single layer of MoS₂, one impact of a neutral 5 eV H atom, incident along the normal, on a line that passes 1.44 Å from S at the top and 1.89 Å from S at the top, slab at 0 K, depths below the host's highest atom, negative above it / r2SCAN molecular dynamics (remark: one trajectory, not a mean) / kinetic energy of the target slab 12.7 fs into the simulation: 0.04 eV / kinetic energy of the target slab 16.8 fs into the simulation: 0.07 eV / kinetic energy of the target slab 21.1 fs into the simulation: 0.07 eV / kinetic energy of the target slab 27.1 fs into the simulation: 0.06 eV / kinetic energy of the target slab 31.2 fs into the simulation: 0.04 eV / kinetic energy of the target slab 73.4 fs into the simulation: 0.04 eV
clean (0001)-oriented ruthenium surface, one impact of a neutral 25 eV Cl atom, incident along the normal, aimed at a point 0.1 Å from the highest Ru atom, on a line that passes 0.10 Å from Ru at the top and 1.48 Å from Ru 2.0 Å below the top, slab at 0 K, depths below the host's highest atom, negative above it / r2SCAN molecular dynamics (remark: one trajectory, not a mean) / kinetic energy of the target slab 0.7 fs into the simulation: 0.00 eV / kinetic energy of the target slab 5.9 fs into the simulation: 0.00 eV / kinetic energy of the target slab 11 fs into the simulation: 0.01 eV / kinetic energy of the target slab 16.4 fs into the simulation: 0.44 eV / kinetic energy of the target slab 19.6 fs into the simulation: 5.16 eV / kinetic energy of the target slab 29.2 fs into the simulation: 16.82 eV
(100) surface of silicon, initially bare with p(2×2) buckled dimers, after addition of 10.2 chlorine atoms per square nanometer, one impact of a neutral 25 eV Ar atom, incident along the normal, on a line that passes 1.55 Å from Cl 0.7 Å below the top and 1.81 Å from Cl 1.9 Å below the top, slab at 0 K, depths below the host's highest atom, negative above it / r2SCAN molecular dynamics (remark: one trajectory, not a mean) / kinetic energy of the target slab 40.9 fs into the simulation: 6.83 eV / kinetic energy of the target slab 90.7 fs into the simulation: 7.28 eV / kinetic energy of the target slab 196.8 fs into the simulation: 8.32 eV / kinetic energy of the target slab 340.8 fs into the simulation: 6.84 eV / kinetic energy of the target slab 445.8 fs into the simulation: 6.25 eV / kinetic energy of the target slab 487.8 fs into the simulation: 5.75 eV
fluorinated m-HfO₂(-111) (18.3 F/nm²), one impact of a neutral 35 eV Ar atom, incident along the normal, aimed at a point 0.1 Å from the highest Hf atom, on a line that passes 0.54 Å from F 1.8 Å above the top and 0.10 Å from Hf at the top, slab at 0 K, depths below the host's highest atom, negative above it / r2SCAN molecular dynamics (remark: one trajectory, not a mean) / kinetic energy of the target slab 1 fs into the simulation: 0.00 eV / kinetic energy of the target slab 6 fs into the simulation: 0.00 eV / kinetic energy of the target slab 11 fs into the simulation: 0.05 eV / kinetic energy of the target slab 16.5 fs into the simulation: 2.76 eV / kinetic energy of the target slab 19.1 fs into the simulation: 7.80 eV / kinetic energy of the target slab 24.9 fs into the simulation: 19.34 eV
clean (100)-oriented tungsten surface, one impact of a neutral 25 eV He atom, incident along the normal, on a line that passes 1.36 Å from W at the top and 1.23 Å from W 1.5 Å below the top, slab at 0 K, depths below the host's highest atom, negative above it / r2SCAN molecular dynamics (remark: one trajectory, not a mean) / kinetic energy of the target slab 0.4 fs into the simulation: 0.00 eV / kinetic energy of the target slab 2.2 fs into the simulation: 0.00 eV / kinetic energy of the target slab 4.1 fs into the simulation: 0.00 eV / kinetic energy of the target slab 6 fs into the simulation: 0.00 eV / kinetic energy of the target slab 8 fs into the simulation: 0.00 eV / kinetic energy of the target slab 10 fs into the simulation: 0.03 eV
clean (111)-oriented platinum surface, one impact of a neutral 6.8 eV Xe atom, incident at 45° from the normal, on a line that passes 0.88 Å from Pt at the top and 1.29 Å from Pt at the top, slab at 0 K, depths below the host's highest atom, negative above it / r2SCAN molecular dynamics (remark: one trajectory, not a mean) / kinetic energy of the target slab 1.3 fs into the simulation: 0.00 eV / kinetic energy of the target slab 24 fs into the simulation: 0.00 eV / kinetic energy of the target slab 44.4 fs into the simulation: 0.00 eV / kinetic energy of the target slab 64.8 fs into the simulation: 0.00 eV / kinetic energy of the target slab 85.8 fs into the simulation: 0.02 eV / kinetic energy of the target slab 108.5 fs into the simulation: 0.24 eV
clean (111)-oriented copper surface, one impact of a neutral 5 eV F atom, incident along the normal, aimed at a point 0.1 Å from the highest Cu atom, on a line that passes 0.10 Å from Cu at the top and 1.36 Å from Cu 2.1 Å below the top, slab at 0 K, depths below the host's highest atom, negative above it / r2SCAN molecular dynamics (remark: the total energy wasn't well conserved; one trajectory, not a mean) / kinetic energy of the target slab 54.6 fs into the simulation: 2.12 eV / kinetic energy of the target slab 70.7 fs into the simulation: 2.50 eV / kinetic energy of the target slab 113.4 fs into the simulation: 1.97 eV
NH₂/NH-terminated amorphous Si₃N₄ after structural rearrangement, one impact of a neutral 35 eV Ar atom, incident along the normal, aimed at a point 0.1 Å from the middle of the widest gap between the top atoms, on a line that passes 1.87 Å from H 2.1 Å below the top and 0.54 Å from N 3.1 Å below the top, slab at 0 K, depths below the host's highest atom, negative above it / r2SCAN molecular dynamics (remark: the total energy wasn't well conserved; one trajectory, not a mean; a learned potential made the glass) / kinetic energy of the target slab 42.4 fs into the simulation: 13.72 eV / kinetic energy of the target slab 96.5 fs into the simulation: 10.93 eV / kinetic energy of the target slab 208.5 fs into the simulation: 8.06 eV / kinetic energy of the target slab 254.4 fs into the simulation: 7.92 eV / kinetic energy of the target slab 313.1 fs into the simulation: 6.82 eV
rearranged form of amorphous SiO2 with F, one impact of a neutral 15 eV Ar atom, incident along the normal, aimed at a point 0.1 Å from the middle of the widest gap between the top atoms, on a line that passes 1.84 Å from F 0.5 Å below the top and 1.56 Å from O 1.2 Å below the top, slab at 0 K, depths below the host's highest atom, negative above it / r2SCAN molecular dynamics (remark: the total energy wasn't well conserved; one trajectory, not a mean; a learned potential made the glass) / kinetic energy of the target slab 1.3 fs into the simulation: 0.00 eV / kinetic energy of the target slab 8.9 fs into the simulation: 0.00 eV / kinetic energy of the target slab 16.6 fs into the simulation: 0.02 eV / kinetic energy of the target slab 24.7 fs into the simulation: 0.41 eV / kinetic energy of the target slab 33.7 fs into the simulation: 2.15 eV / kinetic energy of the target slab 43.4 fs into the simulation: 2.86 eV
graphite(0001), one impact of a neutral 14 eV Ar atom, incident at 60° from the normal, on a line that passes 1.80 Å from C at the top and 0.95 Å from C at the top, slab at 0 K, depths below the host's highest atom, negative above it / r2SCAN molecular dynamics (remark: one trajectory, not a mean) / kinetic energy of the target slab 167.5 fs into the simulation: 2.33 eV
(100) face of Si₀.₅Ge₀.₅ with a dimer reconstruction of 2×1 periodicity and one chemisorbed chlorine per dimer atom, one impact of a neutral 25 eV Ar atom, incident along the normal, on a line that passes 1.58 Å from Cl 1.9 Å above the top and 1.82 Å from Si 2.5 Å below the top, slab at 0 K, depths below the host's highest atom, negative above it / r2SCAN molecular dynamics (remark: the total energy wasn't well conserved; one trajectory, not a mean) / kinetic energy of the target slab 33.3 fs into the simulation: 4.41 eV / kinetic energy of the target slab 41.2 fs into the simulation: 7.45 eV / kinetic energy of the target slab 85.5 fs into the simulation: 6.02 eV / kinetic energy of the target slab 190.2 fs into the simulation: 6.48 eV / kinetic energy of the target slab 271.2 fs into the simulation: 9.82 eV / kinetic energy of the target slab 352.2 fs into the simulation: 7.10 eV